Computed values

According to r2SCAN, a Zn atom (with a share of the trapped electrons; neighbours O at 1.96 and 1.97 Å; nearest metal Zn at 2.42 Å; 1.66 Å from the defect) at an O vacancy holding one H (charge -1; as H on metal; the missing O was bonded to 4 Zn; nearest metals Zn at 1.5 Å, Zn at 1.7 Å, In at 2.1 Å, Zn at 2.7 Å and Zn at 3.3 Å) in non-crystalline In–Ga–Zn oxide with [In]:[Ga]:[Zn] = 1:1:4 (remark: such values missed their lab check; a learned potential made the glass; it may ionize in a larger cell; metals trap two of the electrons, and in HSE06 such forms are almost never as stable as charge +1) has a zinc-67 quadrupolar coupling C_Q of 38.0 MHz and a quadrupolar asymmetry of 0.30.
At the r2SCAN level, a Zn atom (bonded to 5 O at 1.94 to 2.41 Å) in non-crystalline In–Ga–Zn oxide with [In]:[Ga]:[Zn] = 1:3:2 (defect-free quenched configuration #2) (remark: such values missed their lab check; a learned potential made the glass) shows a zinc-67 quadrupolar coupling C_Q of 26.6 MHz and a quadrupolar asymmetry of 0.44.
At the HSE06 on r²SCAN geometries level, a Zn atom (bonded to 4 O at 1.89 to 2.10 Å) in a-InGaZnO4 (cooling rate 3 K/ps) (defect-free quenched configuration #3) (remark: such values missed their lab check; a learned potential made the glass) shows a zinc-67 quadrupolar coupling C_Q of 25.8 MHz.
According to r2SCAN, a Zn atom (bonded to 4 O; 2.64 Å from the defect) at an O vacancy (charge 0; the missing O was bonded to 2 In and 2 Zn; nearest metals In at 1.4 Å, Zn at 2.2 Å, Zn at 2.6 Å, Zn at 2.6 Å and In at 2.7 Å) in non-crystalline In–Ga–Zn oxide with [In]:[Ga]:[Zn] = 5:1:6 (remark: such values missed their lab check; a learned potential made the glass) has a zinc-67 quadrupolar coupling C_Q of 19.9 MHz and a quadrupolar asymmetry of 0.37.
At the HSE06 on r²SCAN geometries level, a Zn atom (bonded to 4 O; 3.87 Å from the defect) at an O vacancy holding two H (charge +2; as one H on metal and a hydroxyl; the missing O was bonded to 3 In and 1 Zn; nearest metals Zn at 2.1 Å, In at 2.1 Å, In at 2.2 Å, In at 2.7 Å and Zn at 2.8 Å) in amorphous In-Zn-O with In:Zn = 1:3 (remark: such values missed their lab check; a learned potential made the glass) shows a zinc-67 quadrupolar coupling C_Q of -18.9 MHz.
According to r²SCAN with semicore states, a Zn atom (bonded to 5 O at 1.94 to 2.25 Å) in non-crystalline In–Ga–Zn oxide with [In]:[Ga]:[Zn] = 2:1:3 (defect-free quenched configuration #2) (remark: such values missed their lab check; a learned potential made the glass) has a zinc-67 quadrupolar coupling C_Q of -25.4 MHz.
According to r2SCAN, a Zn atom (bonded to 4 O; 3.72 Å from the defect) (the lower in coupling of 2 such) at an O vacancy holding two H (charge +2; as one H on metal and a hydroxyl; the missing O was bonded to 2 Ga and 1 Zn; nearest metals Ga at 1.4 Å, Zn at 1.9 Å, Ga at 2.3 Å, Zn at 3.6 Å and Zn at 3.6 Å) in amorphous Ga-Zn oxide (Ga:Zn = 1:5) (remark: such values missed their lab check; a learned potential made the glass; includes a lasting rearrangement of the glass) has a zinc-67 quadrupolar coupling C_Q of -16.5 MHz and a quadrupolar asymmetry of 0.45.
According to r2SCAN, a Zn atom (bonded to 4 O; 3.79 Å from the defect) at an O vacancy holding one H (charge -1; as H on metal; the missing O was bonded to 1 In, 1 Ga and 1 Zn; nearest metals Ga at 1.9 Å, Zn at 1.9 Å, In at 2.2 Å, In at 3.5 Å and Ga at 3.5 Å) in non-crystalline In–Ga–Zn oxide with [In]:[Ga]:[Zn] = 2:1:2 (remark: such values missed their lab check; a learned potential made the glass; it may ionize in a larger cell; metals trap two of the electrons, and in HSE06 such forms are almost never as stable as charge +1; the sign means little, as η is near 1) has a zinc-67 quadrupolar coupling C_Q of 14.1 MHz and a quadrupolar asymmetry of 0.94.
According to r2SCAN, a Zn atom (bonded to 4 O; 2.09 Å from the defect) at an O vacancy holding two H (charge +2; as one H on metal and a hydroxyl; the missing O was bonded to 1 Ga and 3 Zn; nearest metals Ga at 1.7 Å, Zn at 2.0 Å, Zn at 2.1 Å, Zn at 2.4 Å and Ga at 3.3 Å) in amorphous In-Ga-Zn oxide (In:Ga:Zn = 1:3:6) (remark: such values missed their lab check; a learned potential made the glass; includes a lasting rearrangement of the glass) has a zinc-67 quadrupolar coupling C_Q of -15.9 MHz and a quadrupolar asymmetry of 0.42.
At the LAK on r²SCAN geometries level, a Zn atom (bonded to 4 O; 2.73 Å from the defect) at an O vacancy holding one H (charge +1; as H on metal; the missing O was bonded to 3 Ga; nearest metals Ga at 1.8 Å, Ga at 2.3 Å, Ga at 2.8 Å, Ga at 3.0 Å and Ga at 3.1 Å) in non-crystalline In–Ga–Zn oxide with [In]:[Ga]:[Zn] = 1:4:1 (remark: such values missed their lab check; a learned potential made the glass) shows a zinc-67 quadrupolar coupling C_Q of 17.5 MHz.
According to LAK on r²SCAN geometries, a Zn atom (bonded to 4 O at 1.94 to 2.19 Å) in non-crystalline In–Ga–Zn oxide with [In]:[Ga]:[Zn] = 1:1:2 (defect-free quenched configuration #2) (remark: such values missed their lab check; a learned potential made the glass) has a zinc-67 quadrupolar coupling C_Q of 26.1 MHz.
According to r2SCAN, a Zn atom (bonded to 4 O; 3.60 Å from the defect) at interstitial H (charge +1; as a hydroxyl; nearest metals Zn at 2.3 Å, Zn at 2.3 Å, In at 2.6 Å, In at 2.9 Å and In at 3.0 Å) in non-crystalline In–Ga–Zn oxide with [In]:[Ga]:[Zn] = 3:1:2 (remark: such values missed their lab check; a learned potential made the glass) has a zinc-67 quadrupolar coupling C_Q of 22.6 MHz and a quadrupolar asymmetry of 0.64.